Computed values

Calculations on a regular O atom near the interface of SiO2 on 4H-SiC(1-100) (1.1 Å into the amorphous SiO2 from interface 1, total charge +1, reaction: H in a bond of the channel → H on the interface's O) with HISS + transition-state theory with a kT/h prefactor (remark: one path at one site in one model; not checked against measurements) yield a common logarithm of the forward rate coefficient in s⁻¹, with zero-point correction, at 125 °C of -2.8, a common logarithm of the forward rate coefficient in s⁻¹, with zero-point correction, at 400 °C of 3.8, a base-10 logarithm of the reverse rate constant (s⁻¹) including zero-point energy at 125 °C of -12.9 and a base-10 logarithm of the reverse rate constant (s⁻¹) including zero-point energy at 400 °C of -2.1.
With HISS + transition-state theory with a kT/h prefactor, we obtain for near-interface V_O, SiO$_2$ on Si-strained Si$_{0.75}$Ge$_{0.25}$(001) (5.7 Å into the amorphous SiO2 from interface 1, total charge +1, reaction: Si-H-Si → Si-Si + H on a nearby anion) (remark: one path at one site in one model; not checked against measurements) a common logarithm of the forward rate coefficient in s⁻¹, with zero-point correction, at 125 °C of -21.3 and a common logarithm of the forward rate coefficient in s⁻¹, with zero-point correction, at 400 °C of -7.1.
With r2SCAN + transition-state theory with a kT/h prefactor, we obtain for an N dangling bond (back-bonded to two Si) near the SiO$_2$/Si$_3$N$_4$ interface (2.8 Å into the amorphous Si3N4 from interface 2, total charge 0, reaction: N-H → bare N + H on a nearby anion) (remark: one path at one site in one model; not checked against measurements) a common logarithm of the forward rate coefficient in s⁻¹, with zero-point correction, at 125 °C of -4.4 and a common logarithm of the forward rate coefficient in s⁻¹, with zero-point correction, at 400 °C of 2.9.
Calculations on normal Si-O bond near the interface of a-Al$_2$O$_3$ on a-SiO$_2$ (0.4 Å into the amorphous Al2O3 from interface 1, total charge 0, reaction: among the atoms of Si-O + a free H atom, a step that breaks Al-O, Al-O and Al-O and forms Al-O and O-H) with HSE06 + transition-state theory with a kT/h prefactor (remark: one path at one site in one model; a more direct path may be much lower; not checked against measurements) yield a common logarithm of the forward rate coefficient in s⁻¹, with zero-point correction, at 125 °C of -9.0, a common logarithm of the forward rate coefficient in s⁻¹, with zero-point correction, at 400 °C of 0.2, a base-10 logarithm of the reverse rate constant (s⁻¹) including zero-point energy at 125 °C of 5.2 and a base-10 logarithm of the reverse rate constant (s⁻¹) including zero-point energy at 400 °C of 8.6.
Calculations on an O vacancy near the interface of Al2O3 on 4H-SiC(0001) (3.4 Å into the amorphous Al2O3 from interface 1, the Si face, (0001), of 4H-SiC against Al2O3, total charge +1, reaction: H in the O vacancy → the vacancy + H on a nearby anion) with HSE06 + transition-state theory with a kT/h prefactor (remark: one path at one site in one model; may include a change elsewhere in the stack; more than one step, with one saddle converged; not checked against measurements) yield a common logarithm of the forward rate coefficient in s⁻¹, with zero-point correction, at 125 °C of -22.1 and a common logarithm of the forward rate coefficient in s⁻¹, with zero-point correction, at 400 °C of -7.6.
With HISS + transition-state theory with a kT/h prefactor, we obtain for a Si dangling bond (backed by two Si and one Ge, a centre of the Pb family) near the interface of SiO$_2$ on strained Si$_{0.5}$Ge$_{0.5}$(001), lattice-matched in-plane to Si (0.9 Å into the Si0.5Ge0.5 from interface 1, total charge 0, reaction: Si-H + H′2 → Si-H′ + HH′) (remark: one path at one site in one model; the same calculation in HSE06 missed its lab check) a common logarithm of the forward rate coefficient in s⁻¹, with zero-point correction, at 125 °C of -20.7 and a common logarithm of the forward rate coefficient in s⁻¹, with zero-point correction, at 400 °C of -6.7.
With HSE06+D3(BJ) + transition-state theory with a kT/h prefactor, we obtain for an O vacancy near the interface of amorphous Al2O3 on monolayer WSe2 (2.1 Å into the amorphous Al2O3 from interface 1, total charge +1, reaction: H in the O vacancy → the vacancy + H on a nearby anion) (remark: one path at one site in one model; may include a change elsewhere in the stack; the reactants have a lower arrangement; not checked against measurements) a common logarithm of the forward rate coefficient in s⁻¹, with zero-point correction, at 125 °C of -16.9 and a common logarithm of the forward rate coefficient in s⁻¹, with zero-point correction, at 400 °C of -4.5.
Calculations on a near-interface Si dangling-bond defect backed by one Si and two O in SiO$_2$ on Si(111) (1.4 Å into the amorphous SiO2 from interface 1, total charge 0, reaction: Si-H + H2O → Si-OH + H2) with r2SCAN+rVV10 + transition-state theory with a kT/h prefactor (remark: one path at one site in one model; not checked against measurements) yield a common logarithm of the forward rate coefficient in s⁻¹, with zero-point correction, at 125 °C of -5.1, a common logarithm of the forward rate coefficient in s⁻¹, with zero-point correction, at 400 °C of 2.5, a base-10 logarithm of the reverse rate constant (s⁻¹) including zero-point energy at 125 °C of -14.1 and a base-10 logarithm of the reverse rate constant (s⁻¹) including zero-point energy at 400 °C of -2.8.
With HSE06 + transition-state theory with a kT/h prefactor, we obtain for near-interface O vacancy in Si$_4$O$_5$N$_2$/Si(001) (0.3 Å into the amorphous Si4O5N2 from interface 1, total charge 0, reaction: Si-Si + H2S → Si-SH + H-Si) (remark: one path at one site in one model; not checked against measurements) a common logarithm of the forward rate coefficient in s⁻¹, with zero-point correction, at 125 °C of -14.2, a common logarithm of the forward rate coefficient in s⁻¹, with zero-point correction, at 400 °C of -2.9, a base-10 logarithm of the reverse rate constant (s⁻¹) including zero-point energy at 125 °C of -15.4 and a base-10 logarithm of the reverse rate constant (s⁻¹) including zero-point energy at 400 °C of -3.6.
Calculations on a vacant O site near the boundary between HfO$_2$/SiO$_2$ and a Si$_{0.75}$Ge$_{0.25}$(001) layer constrained to the in-plane Si lattice constant (0.3 Å into the Si0.75Ge0.25 from interface 1, the upper (001) face of Si0.75Ge0.25 against SiO2, total charge 0, reaction: Si-Si + H2S → Si-SH + H-Si) with r2SCAN+rVV10 + transition-state theory with a kT/h prefactor (remark: one path at one site in one model; an end point may not be fully relaxed; more than one step, with one saddle converged; not checked against measurements) yield a common logarithm of the forward rate coefficient in s⁻¹, with zero-point correction, at 125 °C of -6.5 and a common logarithm of the forward rate coefficient in s⁻¹, with zero-point correction, at 400 °C of 1.7.
Calculations on three-coordinated Si defect (2 × Si, 1 × O neighbors) near the interface of Si(001) with HfSiO$_4$ (0.7 Å into the Si from interface 1, the upper (001) face of Si against HfSiO4, total charge 0, reaction: Si-H + HCl → Si-Cl + H2) with r2SCAN+rVV10 + transition-state theory with a kT/h prefactor (remark: one path at one site in one model; not checked against measurements) yield a common logarithm of the forward rate coefficient in s⁻¹, with zero-point correction, at 125 °C of 4.4 and a common logarithm of the forward rate coefficient in s⁻¹, with zero-point correction, at 400 °C of 8.1.
Calculations on Si dangling bond (Ge, O, Si back bonds) near the interface in HfO$_2$/SiO$_2$/Si$_{0.5}$Ge$_{0.5}$(001) strained to match Si (0.7 Å into the Si0.5Ge0.5 from interface 1, the upper (001) face of Si0.5Ge0.5 against SiO2, total charge 0, reaction: Si-H → bare Si + H in a nearby bond) with HISS + transition-state theory with a kT/h prefactor (remark: one path at one site in one model; the same calculation in HSE06 missed its lab check) yield a common logarithm of the forward rate coefficient in s⁻¹, with zero-point correction, at 125 °C of -29.5, a common logarithm of the forward rate coefficient in s⁻¹, with zero-point correction, at 400 °C of -12.0, a base-10 logarithm of the reverse rate constant (s⁻¹) including zero-point energy at 125 °C of 1.6 and a base-10 logarithm of the reverse rate constant (s⁻¹) including zero-point energy at 400 °C of 6.5.
With HSE06 + transition-state theory with a kT/h prefactor, we obtain for a Ge dangling bond back-bonded to three Ge atoms near the GeO$_2$/Ge(001) interface (0.9 Å into the Ge from interface 1, total charge 0, reaction: Ge-H + NH3 → Ge-NH2 + H2) (remark: one path at one site in one model; a route with other bond changes is lower; an end point may not be fully relaxed; not checked against measurements) a common logarithm of the forward rate coefficient in s⁻¹, with zero-point correction, at 125 °C of -8.3, a common logarithm of the forward rate coefficient in s⁻¹, with zero-point correction, at 400 °C of 0.6, a base-10 logarithm of the reverse rate constant (s⁻¹) including zero-point energy at 125 °C of -7.8 and a base-10 logarithm of the reverse rate constant (s⁻¹) including zero-point energy at 400 °C of 0.9.
With HISS + transition-state theory with a kT/h prefactor, we obtain for an As3≡Ga• dangling bond near the Al$_2$O$_3$/In$_{0.5}$Ga$_{0.5}$As(110) interface (1.2 Å into the In0.5Ga0.5As from interface 1, the upper (110) face of In0.5Ga0.5As against Al2O3, total charge 0, reaction: Ga• + H2 → Ga-H + H) (remark: one path at one site in one model; the released atom ends up bonded, not free; not checked against measurements) a common logarithm of the forward rate coefficient in s⁻¹, with zero-point correction, at 125 °C of 3.6 and a common logarithm of the forward rate coefficient in s⁻¹, with zero-point correction, at 400 °C of 7.7.
With RPBE + transition-state theory with a kT/h prefactor, we obtain for a Ge DB (Ge_2Si back-bonded) near SiO$_2$/relaxed Si$_{0.25}$Ge$_{0.75}$(001) (0.5 Å into the Si0.25Ge0.75 from interface 2, total charge 0, reaction: Ge-H → bare Ge + H in a nearby bond) (remark: one path at one site in one model; more than one step, with one saddle converged; the same calculation in HSE06 missed its lab check) a common logarithm of the forward rate coefficient in s⁻¹, with zero-point correction, at 125 °C of -8.8, a common logarithm of the forward rate coefficient in s⁻¹, with zero-point correction, at 400 °C of 0.3, a base-10 logarithm of the reverse rate constant (s⁻¹) including zero-point energy at 125 °C of 6.0 and a base-10 logarithm of the reverse rate constant (s⁻¹) including zero-point energy at 400 °C of 9.0.
With RPBE + transition-state theory with a kT/h prefactor, we obtain for a Si dangling bond back-bonded to three Si atoms near the Al$_2$O$_3$/Si(001) interface (0.5 Å into the Si from interface 2, the lower (001) face of Si against Al2O3, total charge 0, reaction: Si-H → H in one of that atom's back bonds) (remark: one path at one site in one model; the same calculation in HSE06 missed its lab check) a common logarithm of the forward rate coefficient in s⁻¹, with zero-point correction, at 125 °C of -6.0, a common logarithm of the forward rate coefficient in s⁻¹, with zero-point correction, at 400 °C of 2.0, a base-10 logarithm of the reverse rate constant (s⁻¹) including zero-point energy at 125 °C of 10.1 and a base-10 logarithm of the reverse rate constant (s⁻¹) including zero-point energy at 400 °C of 11.5.
Calculations on an N dangling bond (backed by three Ga) near the interface of Al2SiO5 on GaN(0001) (1.0 Å into the GaN from interface 2, the N face, (000-1), of GaN against Al2SiO5, total charge 0, reaction: N-H → bare N + H on a nearby anion) with r2SCAN + transition-state theory with a kT/h prefactor (remark: one path at one site in one model; not checked against measurements) yield a common logarithm of the forward rate coefficient in s⁻¹, with zero-point correction, at 125 °C of -10.3 and a common logarithm of the forward rate coefficient in s⁻¹, with zero-point correction, at 400 °C of -0.6.
With HISS + transition-state theory with a kT/h prefactor, we obtain for a dangling bond on an As atom back-bonded to two Ga atoms close to the As-terminated GaAs(001)/Al$_2$O$_3$ interface (0.7 Å into the GaAs from interface 1, the upper As-terminated (001) face of GaAs against Al2O3, total charge 0, reaction: among the atoms of As• + NH3, a step that breaks As-As, Al-N and N-H and forms As-N, As-H and Al-N) (remark: one path at one site in one model; a more direct path may be much lower; the dangling bond's spin starts on another atom; more than one step, with one saddle converged; not checked against measurements) a common logarithm of the forward rate coefficient in s⁻¹, with zero-point correction, at 125 °C of -21.2, a common logarithm of the forward rate coefficient in s⁻¹, with zero-point correction, at 400 °C of -7.0, a base-10 logarithm of the reverse rate constant (s⁻¹) including zero-point energy at 125 °C of -12.6 and a base-10 logarithm of the reverse rate constant (s⁻¹) including zero-point energy at 400 °C of -1.9.
With HISS + transition-state theory with a kT/h prefactor, we obtain for a regular Al-O bond near the interface of amorphous Al2O3 on monolayer MoS2 (2.1 Å into the amorphous Al2O3 from interface 1, total charge 0, reaction: among the atoms of Al-O + HF, a step that breaks Al-O, Al-O, Al-O and O-H and forms Al-O, Al-O and O-H) (remark: one path at one site in one model; a more direct path may be much lower; may include a change elsewhere in the stack; not checked against measurements) a common logarithm of the forward rate coefficient in s⁻¹, with zero-point correction, at 125 °C of 7.0, a common logarithm of the forward rate coefficient in s⁻¹, with zero-point correction, at 400 °C of 9.7, a base-10 logarithm of the reverse rate constant (s⁻¹) including zero-point energy at 125 °C of 2.3 and a base-10 logarithm of the reverse rate constant (s⁻¹) including zero-point energy at 400 °C of 6.9.
Calculations on an Ga3≡N• dangling bond near the HfO$_2$/GaN(0001) interface (1.2 Å into the GaN from interface 2, the N face, (000-1), of GaN against HfO2, total charge 0, reaction: N• + H2 → N-H + H) with HISS + transition-state theory with a kT/h prefactor (remark: one path at one site in one model; the released atom ends up bonded, not free; not checked against measurements) yield a common logarithm of the forward rate coefficient in s⁻¹, with zero-point correction, at 125 °C of 9.8 and a common logarithm of the forward rate coefficient in s⁻¹, with zero-point correction, at 400 °C of 11.3.
Calculations on an O vacancy near the interface of amorphous Al2O3 on β-Ga2O3(-201) (6.0 Å into the β-Ga2O3 from interface 1, total charge +2, reaction: H in the O vacancy + H on a nearby anion → the vacancy + H2) with r2SCAN + transition-state theory with a kT/h prefactor (remark: one path at one site in one model; not checked against measurements) yield a common logarithm of the forward rate coefficient in s⁻¹, with zero-point correction, at 125 °C of 0.0, a common logarithm of the forward rate coefficient in s⁻¹, with zero-point correction, at 400 °C of 5.5, a base-10 logarithm of the reverse rate constant (s⁻¹) including zero-point energy at 125 °C of 6.1 and a base-10 logarithm of the reverse rate constant (s⁻¹) including zero-point energy at 400 °C of 9.1.
Calculations on a near-interface N dangling bond back-bonded to two Si for Si$_3$N$_4$ on polar GaN faces (2.7 Å into the amorphous Si3N4 from interface 1, the Ga face, (0001), of GaN against Si3N4, total charge 0, reaction: N-H + H′2 → N-H′ + HH′) with RPBE + transition-state theory with a kT/h prefactor (remark: one path at one site in one model; only one step of a longer route, starting from an intermediate; not checked against measurements) yield a common logarithm of the forward rate coefficient in s⁻¹, with zero-point correction, at 125 °C of -2.1, a common logarithm of the forward rate coefficient in s⁻¹, with zero-point correction, at 400 °C of 4.3, a base-10 logarithm of the reverse rate constant (s⁻¹) including zero-point energy at 125 °C of -2.1 and a base-10 logarithm of the reverse rate constant (s⁻¹) including zero-point energy at 400 °C of 4.3.